DFT results

an O vacancy near the interface of amorphous Al2O3 on SnO(001), 4.9 Å into the amorphous Al2O3 from interface 2, at a site bonded to 3 Al; r2SCAN+rVV10 (remark: one site in one model; shallow levels aren't counted; a lower structure may be missing); charge state stable throughout the band gap of SnO 2 e